Within r2SCAN, Cs2Se (Pnma) (started as P21/c) is found to have a total-energy difference E − E_Fdd2 of -66.22 meV per atom.
cristobalite-like GeSe2 (I-42d) was studied in rev-vdW-DF2, where its total-energy difference E − E_Fdd2 equals -16.00 meV per atom.